HSE06 predicts that Zr-vacancy-assisted migration of Zr-site La in monoclinic zirconia (net charge -5) has a migration barrier E$_m$ in the [0 0 1] direction of 2.76 eV and a highest saddle-point energy for solute jumps of 2.62 eV.
HSE06 on a learned potential's paths gives diffusion of interstitial Cd in CdGaSbS (R3m) (ion charge: 2, path: the easiest) an activation energy for migration of 0.31 eV.
r2SCAN gives diffusion of interstitial Mo in monoclinic hafnium oxide (doubly positive, unpaired electrons: 2) (remark: this method missed its lab check) an activation energy for migration along [1 0 1] of 2.84 eV.
HSE06 predicts that Ga migration by the vacancy mechanism in ZnSe (zinc-blende, on Zn's site, paired with a vacancy of Zn, charge -1) (remark: this method missed its lab check) has a barrier to long-range migration in 3D of 1.70 eV.
r2SCAN predicts that diffusion of interstitial Cu in rutile germanium dioxide (singly positive) (remark: this method missed its lab check) has an activation energy for migration along [0 0 1] of 0.10 eV.
r2SCAN gives diffusion of interstitial Ca in rutile titanium dioxide (doubly positive) (remark: The test that the top is a first-order saddle didn't settle) a migration barrier E$_m$ in the [0 0 1] direction of 1.29 eV and an upper-bound migration barrier for 3D percolation of 1.59 eV.
HSE06 predicts that Mn migration by the interstitial mechanism in Ga2O3 (β-phase, charge +2, unpaired electrons: 5) (remark: this method missed its lab check) has an activation energy for migration along [0 1 0] of 0.70 eV.
HSE06 predicts that C-vacancy-assisted migration of C-site Sn in diamond-cubic carbon (doubly negative) (remark: r2SCAN's barrier changed by -0.90 eV from the smaller supercell to the larger, so it may not be converged in the cell's size) has an E$_{mig}$ for 3D diffusion of 10.14 eV and a highest saddle-point energy for solute jumps of 10.14 eV.
r2SCAN predicts that diffusion of interstitial C in θ-alumina (doubly negative) has a migration barrier E$_m$ in the [0 1 0] direction of 1.29 eV, an upper-bound migration barrier for 2D percolation within the (0 0 1) plane of 3.53 eV and an upper-bound migration barrier for 3D percolation of 3.55 eV.
RPA+ on r2SCAN's orbitals gives diffusion of interstitial Na in rhombohedral yttrium oxyfluoride (singly positive) (remark: this method missed its lab check) an E$_m$ in the (0 0 1) plane of 3.41 eV.
r2SCAN on a learned potential's paths predicts that migration of the S vacancy in titanium monosulfide (P$\bar{6}$m2) (path: the easiest) has an activation energy for migration of 3.32 eV.
HSE06 predicts that diffusion of interstitial Al in bulk 2H-tungsten diselenide (singly positive) has an E$_m$ in the (0 0 1) plane of 1.30 eV.
r2SCAN predicts that diffusion of interstitial Ta in tetragonal tin monoxide (triply positive) (remark: r2SCAN's barrier changed by +0.70 eV from the smaller supercell to the larger, so it may not be converged in the cell's size) has an E$_m$ in the (0 0 1) plane of 1.97 eV.
RPA+ on r2SCAN's orbitals gives diffusion of interstitial Li in wurtzite zinc oxide (singly positive) (remark: this method missed its lab check) an activation energy for migration along [0 0 1] of 0.68 eV.
r2SCAN on a learned potential's paths gives migration of the O vacancy in Zn$_2$Ti$_3$O$_8$ (P4$_3$32) (ion charge: -2, path: the easiest) an activation energy for migration of 0.90 eV.
r2SCAN predicts that Au migration by the interstitial mechanism in ZnTe (F-43m) (zinc-blende, charge -1) has an E$_{mig}$ for 3D diffusion of 0.55 eV.
RPA+ on HSE06's orbitals predicts that diffusion of interstitial Hf in wurtzite aluminum nitride (net charge +4) (remark: In r2SCAN a form with the displaced host atom further from the guest, or the host further rearranged, lies up to 0.6 eV below the lowest compact form; this method missed its lab check) has an E$_m$ in the (0 0 1) plane of 1.78 eV.
HSE06 gives F migration by the vacancy mechanism in SnO2 (P42/mnm) (rutile, on O's site, paired with a vacancy of O, charge +3) (remark: The guest and the vacancy have formal charges of one sign, so they may repel, and be kept together only by the definition) an E$_{mig}$ for 3D diffusion of 1.50 eV and a highest saddle-point energy for solute jumps of 0.95 eV.
r2SCAN predicts that Zr migration by the interstitial mechanism in Y2O3 (Ia-3) (bixbyite, charge +2) (remark: If the spin changes on the way, to 2 unpaired electrons, the barrier in r2SCAN could be as low as 2.01 eV; If the spin changes on the way, to 2 unpaired electrons, the barrier in HSE06 could be as low as 1.94 eV) has an E$_{mig}$ for 3D diffusion of 2.14 eV.
HSE06 gives diffusion of interstitial Co in 4H-silicon carbide (net charge 0, unpaired electrons: 1) (remark: this method missed its lab check) an E$_m$ in the (0 0 1) plane of 1.77 eV.
r2SCAN gives B migration by the interstitial mechanism in GaSb (zinc-blende, charge +1) a barrier to long-range migration in 3D of 0.76 eV.
HSE06 on a learned potential's paths gives migration of the O vacancy in foordite (tin niobate) (ion charge: -2, path: the easiest) an activation energy for migration of 0.80 eV.
r2SCAN on a learned potential's paths predicts that migration of the Cu vacancy in 2H delafossite YCuO$_2$ (ion charge: 1, path: the easiest) has an activation energy for migration of 1.54 eV.
HSE06 on a learned potential's paths predicts that Ag migration by the vacancy mechanism in delafossite AgAlO2 (R-3m) (charge: 1, path: the easiest) has an activation energy for migration of 0.64 eV.